First-principles data

Q: What does PET-OMat-S (machine-learned potential) give for neutral v_Sb in stibiocolumbite (SbNbO4) (48-atom supercell, elemental reference states)?
A: The formation energy is 4.55 eV.

Q: What does PET-OMat-S (machine-learned potential) give for neutral v_Hf in HfZrCN (P3m1) (36-atom supercell, elemental reference states)?
A: The formation energy is 6.38 eV.

Task: estimate the PBE result for neutral v_Sn in a sheet of SnSe2 (tin-rich, 36 atoms/cell).
Answer: formation energy 4.79 eV

Task: estimate the LDA result for a neutral P vacancy (site 1 of 3) in In5GaP6 (P-4m2) (24-atom cell, from the pure elements) (remark: doubtful: it includes the strain energy of another functional's geometry).
Answer: formation energy 2.77 eV

Q: What does AM05 give for neutral Ge_i in ordered Cs0.5Rb0.5GeBr3 (Pm) (30-atom supercell, elemental reference states) (remark: doubtful: it includes the strain energy of another functional's geometry)?
A: The formation energy is 1.48 eV.

Task: estimate the PBE result for neutral v_N (next to 2 In, 3 Sc and 1 Y) in YSc2InN4 (C2/m) (32-atom supercell, elemental reference states).
Answer: formation energy 2.19 eV

Q: What does MACE-MPA-0 (machine-learned potential) give for neutral v_Na (6-fold site) in Na3AlGeSe (Cc) (24-atom supercell, elemental reference states)?
A: The formation energy is 0.53 eV.

Q: What does SevenNet-l3i5 (machine-learned potential) give for a neutral H interstitial in Ti8C5 (R-3m) (26-atom cell, from the pure elements)?
A: The formation energy is -0.80 eV.

Task: estimate the PBE result for neutral v_Sb in a sheet of BiSbTe3 (20-atom supercell, elemental reference states) (remark: doubtful: it includes the strain energy of another functional's geometry).
Answer: formation energy 1.66 eV

Q: What does PBE give for neutral v_Si in B20 NiSi (silicon-rich, 32 atoms/cell)?
A: The formation energy is -0.49 eV.

Q: What does r2SCAN give for neutral v_In in ordered CuIn0.5Ga0.5O2 (C2/m) (32-atom supercell, elemental reference states) (remark: doubtful)?
A: The formation energy is 5.05 eV.

Q: What does r2SCAN give for a neutral N vacancy (site 2 of 2) in beta-Si3N4 (P63/m) (42-atom cell, N-rich)?
A: The formation energy is 6.27 eV.

Task: estimate the rev-vdW-DF2 result for neutral v_W in WSe2 (P63/mmc) (Se-rich chemical potentials, 24 atoms per supercell, biaxial ε∥ = -4.5% in (0001)).
Answer: formation energy 2.78 eV

Q: What does PBE give for a neutral Ge vacancy (10-fold site) in Nb5Ge3 (Fmmm) (32-atom cell, Nb-rich) (remark: doubtful: it includes the strain energy of another functional's geometry)?
A: The formation energy is 2.72 eV.

Task: estimate the PET-OMat-S (machine-learned potential) result for neutral v_Ga (next to 1 Ga and 3 Se) in a sheet of ordered GaTe0.5Se0.5 (36-atom supercell, elemental reference states).
Answer: formation energy 1.85 eV

Task: estimate the MACE-MPA-0 (machine-learned potential) result for neutral v_Ge in ordered Sn0.5Ge0.5O2 (Pnc2) (24-atom supercell, elemental reference states).
Answer: formation energy 10.64 eV

Task: estimate the PBE result for neutral v_Se (site 1 of 6) in ordered Ta0.5Nb0.5S0.5Se1.5 (P3m1) (36-atom supercell, elemental reference states) (remark: doubtful: it includes the strain energy of another functional's geometry).
Answer: formation energy 2.02 eV

Q: What does PBE give for neutral N_i in Co3O4 (Fd-3m) (cobalt-rich, 28 atoms/cell)?
A: The formation energy is 3.69 eV.

Task: estimate the PET-OMat-S (machine-learned potential) result for a neutral Se-on-S antisite in WMoS2Se2 (P-6m2) (24-atom cell, from the pure elements) (remark: doubtful: it includes the strain energy of another functional's geometry).
Answer: formation energy 0.38 eV

Q: What does PBEsol+D3(BJ) give for neutral v_Mg in MgO (Fm-3m) (oxygen-rich, 54 atoms/cell) (remark: doubtful: it includes the strain energy of another functional's geometry)?
A: The formation energy is 3.33 eV.

Q: What does PBE give for a neutral Sb vacancy (site 3 of 4) in GaAl3Sb4 (P1) (32-atom cell, from the pure elements)?
A: The formation energy is 3.26 eV.

Task: estimate the MACE-MPA-0 (machine-learned potential) result for a neutral Te vacancy (next to 3 Cd and 1 Hg) in Cd2HgSeTe2 (P3m1) (24-atom cell, from the pure elements).
Answer: formation energy 1.41 eV

Task: estimate the SCAN result for neutral v_C in B1 NbC (niobium-rich, 32 atoms/cell) (remark: doubtful: it includes the strain energy of another functional's geometry).
Answer: formation energy -1.03 eV

Q: What does LAK give for neutral Ga_In in ordered InGa0.5Al0.5O3 (P-6m2) (30-atom supercell, elemental reference states) (remark: doubtful: it includes the strain energy of another functional's geometry)?
A: The formation energy is -0.30 eV.

Task: estimate the PET-OMat-S+D3(BJ) (machine-learned potential) result for neutral Al_In (site 1 of 3) in ordered In0.5Al0.5Se (Cm) (36-atom supercell, elemental reference states).
Answer: formation energy -0.38 eV

Q: What does LDA give for neutral In_Al in In2AlP2Sb (Imm2) (30-atom supercell, elemental reference states)?
A: The formation energy is 0.47 eV.

Task: estimate the r2SCAN result for neutral Pt_Cu in L11 PtCu (platinum-rich, 32 atoms/cell).
Answer: formation energy -0.01 eV

Q: What does PBEsol give for neutral v_Li (site 2 of 2) in Sm-type Li (48-atom supercell, elemental reference states)?
A: The formation energy is 0.64 eV.

Task: estimate the r2SCAN result for neutral v_Cd (site 4 of 6) in Cd3SSe2 (Cm) (36-atom supercell, elemental reference states).
Answer: formation energy 3.96 eV

Q: What does PBEsol give for neutral Mg_i in Mg2AsI (P3m1) (36-atom supercell, elemental reference states)?
A: The formation energy is 2.21 eV.

Q: What does PBE give for a neutral H interstitial in Al2S3 (R-3c) (40-atom cell, S-rich) (remark: doubtful: it includes the strain energy of another functional's geometry)?
A: The formation energy is 2.26 eV.

Task: estimate the MACE-MPA-0 (machine-learned potential) result for neutral O_i in spinel ZnGa2O4 (28-atom supercell, elemental reference states).
Answer: formation energy 2.23 eV